Calculated properties

PdTeSe (P21/c), +0.8% uniaxial strain along [010] / r2SCAN+rVV10 / longest distance from Se to its first shell of neighbours 2.908 Å / mean transverse strain -0.448 %
BSeCl (Amm2), uniaxial strain ∥ [010]: +2% / HSE06+D3 / longest distance from Se to its first shell of neighbours 1.961 Å / mean transverse strain -0.062 %
Cd3Hg3Se2Te4 (Cm), +1.2% uniaxial strain along [010] / r²SCAN / longest distance from Se to its first shell of neighbours 2.719 Å / mean transverse strain -0.420 %
SnGeSe₄ (C2/m), ε_biax = -1.5% in the (100) plane / r2SCAN+D3(BJ) / longest distance from Se to its first shell of neighbours 2.673 Å / strain normal to the (100) plane 1.208 %
Hg₂ZnSeTe₂ (Imm2), uniaxial strain ∥ [100]: -1.2% / r²SCAN / longest distance from Se to its first shell of neighbours 2.702 Å / mean transverse strain 0.394 %
Ca₃SeC₃ (Cmmm), uniaxial strain ∥ [010]: +0.5% / HSE06 / longest distance from Se to its first shell of neighbours 2.992 Å / mean transverse strain -0.061 %
WMo₂S₂Se₄ (Cm), uniaxial strain ∥ [010]: -1.2% / r2SCAN+D3(BJ) / longest distance from Se to its first shell of neighbours 2.540 Å / mean transverse strain 0.264 %
CdZn4Se4Te (Imm2), at 2 GPa / HSE06 / longest distance from Se to its first shell of neighbours 2.615 Å / change in volume -3.245 %